First-principles data

At the r²SCAN+rVV10 level, one Ar atom in a-Al2O3 (bottleneck site of one supercell, within a ring formed by 5 Al and 5 O atoms, centred 1.9 Å from the closest atom of the undistorted network, shortest contact Ar···Al = 2.46 Å) (remark: a learned potential made the glass; bonds of the glass change) shows a length of the hop over the barrier of 2.6 Å, a largest net move of an atom of the glass in the hop over the barrier of 0.8 Å, a barrier of that single hop from its shallower side (at coarser settings) of 0.28 eV and a barrier of that single hop from its deeper side (at coarser settings) of 1.27 eV.
According to rev-vdW-DF2, RuCpEt(CO)2 adsorbed on bare Mo(110) (coverage 0.89 per nm², intact) has a shortest bond from adsorbate Ru to surface Mo of 2.74 Å.
According to r²SCAN+rVV10//rev-vdW-DF2, the reaction Rh(C2H4)2(acac)* + O* → Rh(C2H4)2* + CH3C(O)2CHC(CH3)O* on Rh(111) (acac: acetylacetonate) (remark: the same calculation in rev-vdW-DF2 missed its lab check; only an estimate, as no saddle converged; the slab's lower magnetic state isn't used) has an activation barrier from the separately adsorbed reactants of 1.74 eV.
According to r²SCAN molecular dynamics, the recoil ejection of SiCl from the surface of H-capped Si(111) (one H per first-layer Si) functionalized with 7.8 Cl per nm² by displacement of H (one run with SiCl recoiling as a unit at an initial 8.435 eV along the outward normal, bound to the surface by 3 Si–Si bonds, its Si starting 2.06 Å below the uppermost atom, 1.15 nm² supercell at 0 K) has a greatest force pulling the SiCl back of 4.54 eV/Å, a rise of the SiCl at the greatest force of 1.09 Å, an angle of its flight from the normal (as the SiCl comes clear) of 3 degrees, a kinetic energy of its lateral motion (as the SiCl comes clear) of 0.00 eV, a kinetic energy of its rotation and vibration (as the SiCl comes clear) of 0.59 eV and a kinetic energy of the slab (as the SiCl comes clear) of 0.97 eV.
According to LAK on r²SCAN geometries, an In atom (bonded to 6 O; 3.20 Å from the defect) at an O vacancy holding one H (charge +1; as H on metal; the missing O was bonded to 2 In, 1 Ga and 1 Zn; nearest metals Ga at 2.0 Å, In at 2.3 Å, In at 2.5 Å, Zn at 2.5 Å and In at 3.4 Å) in amorphous phase of In-Ga-Zn-O with 5:1:3 cation stoichiometry (remark: such values missed their lab check, which had only other elements; a learned potential made the glass; the sign means little, as η is near 1) has a quadrupole coupling C_Q of ¹¹⁵In of -90 MHz.
According to HISS, interstitial H in the SiO2/Si(110) interface region (3.4 Å into Si, measured from interface 2, 2 Si bonds (q = +1), 1 Si bonds (q = -1)) (remark: one site in one model; shallow levels aren't counted; its depth differs with its charge) has a stable charge with the Fermi level at the VBM of Si of 1 e and a stable charge with the Fermi level at the CBM of Si of -1 e.
According to scalar-relativistic LDA, an isolated pair of neutral Be and Sn atoms (lowest electronic state found, relative to the separate atoms) (remark: not checked against measurements) has an interaction energy (0.125 Å apart) of 9138.0 eV, an interaction energy (0.15 Å apart) of 6659.1 eV, an interaction energy (0.2 Å apart) of 3952.0 eV, an interaction energy (0.25 Å apart) of 2509.9 eV, an interaction energy (0.3 Å apart) of 1655.5 eV and an interaction energy (0.35 Å apart) of 1134.5 eV.
At the GGA-PBEsol level, yttrium-doped wurtzite AlN (16.7% of cation sites) with dopants filling consecutive basal planes in turn (stress-free Al40Y8N48 supercell, coherent polarization reversal via the layered hexagonal structure) (remark: not checked against measurements) shows a switching barrier of 194.4 meV per formula unit and an energy of the reversed state relative to the start, with the dopants left in place of -0.1 meV per formula unit.
According to r²SCAN, Os substituting for Si in beta-silicon nitride (charge 0, atom: Si with 4 N at 1.69 to 1.75 Å, 3.0 Å from the defect) has a Bader charge of Si (ground state) of 3.09 e and a change in the Bader charge of Si (from the perfect crystal) of 0.01 e.
According to rev-vdW-DF2, CC(CF3)O/Ir(111) (remark: this method missed its lab check) has a formation energy (against CH4(g), H2O(g), HF(g) and H2(g)) of 5.14 eV.
According to r²SCAN+rVV10//rev-vdW-DF2, splitting of chemisorbed SiCl2I into adsorbed SiCl2 and an iodine adatom on Si-terminated MoSi2(112) with the tetragonal structure (remark: not checked against measurements) has a reaction energy (each species adsorbed separately) of -0.45 eV.
At the ωB97X-D3(BJ) level, the product complex of the gas-phase silylation RuCp2 + SiH4 → Ru(SiH3)Cp + CpH (singlet) shows a H-C distance (bond that the reaction forms) of 1.10 Å and a H-C Mayer bond order (bond that the reaction forms) of 0.94.
At the r²SCAN level, an O atom (bonded to 1 Ga and 2 Zn; 2.79 Å from the defect) at an O vacancy (charge +2; the missing O was bonded to 1 In, 1 Ga and 2 Zn; nearest metals In at 2.2 Å, Zn at 2.6 Å, Zn at 2.8 Å, Ga at 2.9 Å and Zn at 3.0 Å) in amorphous phase of In-Ga-Zn-O with 5:1:6 cation stoichiometry (remark: such values missed their lab check; a learned potential made the glass; the structure isn't a minimum in HSE06) shows a quadrupole coupling C_Q of ¹⁷O of -3.77 MHz and a field-gradient asymmetry η of 0.66.
According to r²SCAN+rVV10, layered hexagonal AlN (held flat) where O fills 12.5% of the anion sites and compensating vacancies fill 4.17% of the cation sites (fully relaxed Al46N42O6 supercell) has an effective coordination number of Al of 4.7, a mean bond length of Al of 1.933 Å, an effective coordination number of N of 4.7, a mean bond length of N of 1.941 Å, an effective coordination number of O of 3.3 and a mean bond length of O of 1.864 Å.
According to ωB97X-D3(BJ), gaseous c-C5HF7⁺ (doublet, cation of: 1,3,3,4,4,5,5-heptafluorocyclopentene) has a lowest Hirshfeld spin population on one C atom that bears no H of 0.01, a highest Hirshfeld spin population on one C atom that bears no H of 0.27, a lowest Hirshfeld spin population on one F atom of 0.00 and a highest Hirshfeld spin population on one F atom of 0.12.
According to DD-RSH-CAM, Se substituting for O in anatase titanium dioxide (remark: a further charge may be stable) has a highest stable charge of 6 e and a lowest stable charge of 0.00 e.
At the r²SCAN on PBEsol geometries level, randomly distributed substitutional Al on Ti sites in TiN (titanium nitride) (Fm-3m, #225) (5.8 defects per 100 lattice sites, i.e. 12% of the Ti sublattice) shows a rough share of the projected density of states at the Fermi level (on Ti) of 89 %, a rough share of the projected density of states at the Fermi level (on N) of 11 % and a rough share of the projected density of states at the Fermi level (on Al) of 0.0 %.
At the scalar-relativistic r²SCAN level, an isolated pair of neutral Se and Tl atoms (lowest electronic state found, spin-unrestricted) shows a net number of unpaired spins (0.9 Å apart) of 1, a net number of unpaired spins (1 Å apart) of 1, a net number of unpaired spins (1.1 Å apart) of 1, a net number of unpaired spins (1.2 Å apart) of 1, a net number of unpaired spins (1.3 Å apart) of 1 and a net number of unpaired spins (1.4 Å apart) of 1.
According to transition-state theory on RPBE//r²SCAN+rVV10, the etch step (*O)2SiF2 + HF(g) → (*O)SiF3 + *OH (HF breaking the Si-O back bond, with a neighbouring group of the surface as the proton's relay; once the site has reacted with 1 HF) on a-SiO2, surface OH number density = 4.1 per nm² (one Si at the site coordinated before the step to F at 1.57 and 1.57 Å and O at 1.61 and 1.61 Å, 1.45 nm² simulation cell) (remark: r2SCAN+rVV10 missed its lab check on barriers; a higher saddle may lie on the way; one patch of a glass that a learned potential made; one site of one small amorphous model; the surface is metastable, as it has a lower form) has a log10 of the rate of crossing the barrier in s⁻¹ (from the gas at 1 Torr, per free site, 250 °C) of -14.1, a log10 of the rate of crossing the barrier in s⁻¹ (from the gas at 1 Torr, per free site, 600 °C) of -7.8, a log10 of the rate constant of crossing the barrier in s⁻¹ (from the adsorbed state, 25 °C) of -22.2, a log10 of the rate constant of crossing the barrier in s⁻¹ (from the adsorbed state, 250 °C) of -7.9 and a log10 of the rate constant of crossing the barrier in s⁻¹ (from the adsorbed state, 600 °C) of -0.3.
According to r²SCAN, N substituting for O in m-hafnia (4-fold Hf-coordinated O site, mean distance 2.20 Å, total magnetic moment 1 μB for q = 0 and 0 μB for q = -1, metastable configuration for q = 0) (remark: one charge is never the lowest (negative U); the host also self-traps holes; such energies were too low in their lab check) has a vertical photoionization energy (hole release from charge 0) of 1.94 eV.
According to RPBE//rev-vdW-DF2, the surface reaction CCCC_ads → CCC_ads + C_ads on Si-terminated WSi2(112) in the tetragonal phase (remark: not checked against measurements; the surface itself rearranges) has a reaction energy (each species adsorbed separately) of 0.14 eV.
At the r²SCAN+rVV10//rev-vdW-DF2 level, the elementary step CH* → C* + H* on HfN(100) (Hf/N-terminated) (remark: not checked against measurements; the program warned about an electronic state) shows a reaction energy (each species adsorbed separately) of -0.04 eV.
At the transition-state theory on optB88-vdW//r²SCAN+rVV10 level, MoO2Cl2 adsorbed on a full inhibitor layer of trimethoxy(propyl)silane (bound by Si(nPr)(OMe)3 → SiC5H13O2* + CH2O* + ½ H2; 2.0 per nm²) on W(110) (clean surface) (1.48 nm² surface unit cell, gas-phase pressure of 10 Pa) (remark: not checked against measurements; the adsorbed precursor is ionized, so this holds only at about one per cell; the reference layer relaxed to a lower form; with estimated vibrations) shows a log10 of the equilibrium fractional coverage by the intact molecule, ignoring reactions (400 °C) of -3.6.
According to TASK, an O vacancy near the interface of SiO2 on 4H-SiC(11-20) (4.9 Å into the amorphous SiO2 from interface 1, at a site bonded to 2 Si) (remark: one site in one model; not converged with the cell's size; the same calculation in HSE06 missed its lab check) has an effective correlation energy U (charge +1) of -2.20 eV.
At the LAK on r²SCAN geometries level, an O atom (bonded to 1 In and 2 Zn; to 1 In and 3 Zn without the defect; 3.11 Å from the defect) at interstitial H (charge -1; as a hydroxyl; nearest metals Zn at 2.4 Å, Zn at 2.7 Å, In at 2.7 Å, In at 2.7 Å and In at 2.8 Å) in amorphous phase of In-Ga-Zn-O with 1:3:6 cation stoichiometry (remark: such values missed their lab check; a learned potential made the glass; metals trap two of the electrons, and in HSE06 such forms are almost never as stable as charge +1; includes a lasting rearrangement of the glass) shows a quadrupole coupling C_Q of ¹⁷O of 3.96 MHz.
At the RPBE at r²SCAN's lattice level, P on In's site in bixbyite In2O3 (Ia-3) (charge +2, C2 symmetry) shows a mean distance from P to 4 O neighbours (for the defect's P) of 1.588 Å.
At the a mean-field microkinetic model on RPBE//rev-vdW-DF2 (worse than guessing on published processes) level, thermal ALD of IrSi on Si-terminated IrSi(011) (axes b < a < c) from Ir(acac)(CO)2, then SiH4, then H2 (doses: 10 Pa for 2 s then 100 Pa for 10 s then 100 Pa for 10 s, with 5 s purges, acac: acetylacetonate) (remark: this model missed its lab check; growth from the precursor alone may be false; the precursor already loosens a ligand as it lands; the model has no sink for the precursor's carbon, so any that stays limits growth; saturation is unsure, as dense layers rebuild the surface; no growth of IrSi, with solid SiO2 favoured; that may be false, as this functional puts deposition too far uphill; not yet steady) shows a net Ir growth per cycle (100 °C) of 0.00 atoms/nm² and a net Si growth per cycle (100 °C) of 0.00 atoms/nm².
According to ωB97M-V//ωB97X-D3(BJ), the gas-phase dissociation SiMe3I⁺ → SiMe2I + CH3⁺ (remark: not checked against measurements) has a dissociation energy at 0 K of 4.93 eV.
At the LAK on r²SCAN geometries level, an In atom (neighbours O at 2.07, 2.16, 2.17, 2.26 and 2.26 Å; nearest metal Ga at 2.91 Å; 3.69 Å from the defect) at an O vacancy holding one H (charge 0; as H on metal; the missing O was bonded to 1 In and 2 Zn; nearest metals Zn at 1.8 Å, Zn at 2.2 Å, Zn at 2.8 Å, In at 3.0 Å and Zn at 3.3 Å) in amorphous phase of In-Ga-Zn-O with 1:1:2 cation stoichiometry (remark: a learned potential made the glass; it may ionize in a larger cell; this form is never the stable one in HSE06) shows a net s spin on the atom (in its PAW sphere) of 0.033 electrons, a net p spin on the atom (in its PAW sphere) of 0.027 electrons and a net d spin on the atom (in its PAW sphere) of 0.009 electrons.
At the r²SCAN level, a vacant Ga site next to interstitial H in CuAu-I ordered In0.5Ga0.5As (ordered alloy, lowest-energy configuration for each charge state) (remark: not checked against measurements) shows a transition level above valence band (-1/-2) of 0.20 eV, a pressure coefficient of the transition level's height above the valence band (-1/-2) of -2 meV/GPa and a pressure coefficient of the transition level's depth below the conduction band (-1/-2) of 98 meV/GPa.
According to ωB97M-V/SMD//B3LYP-D4, the aqueous Si(OH)3-CH2CH2SiH3 + HF2⁻ reaction (Si-C bond broken, SiC or SiCO cluster model) (3 further explicit waters, etchant at 1 mol/L, an alternative to the lowest path found, dissociative path) (remark: this method missed its lab check; the vibrations don't confirm a saddle) has a Gibbs energy barrier at 25 °C (largest rise from the reactants or any minimum reached first) of 185.1 kJ/mol.
At the RPBE//rev-vdW-DF2 level, the reaction 3 Ir(CH2CHCH2)3(g) + 5 SiH4(g) → Ir3Si5(s) + 9 CH3CHCH2(g) + 11/2 H2(g) (remark: this method missed its lab check, putting depositions too far uphill) shows an electronic reaction energy of -12.75 eV, a reaction free energy with each gas at 1 bar (200 °C) of -17.31 eV, a reaction free energy with each gas at 1 bar (300 °C) of -18.32 eV and a reaction free energy with each gas at 1 bar (400 °C) of -19.33 eV.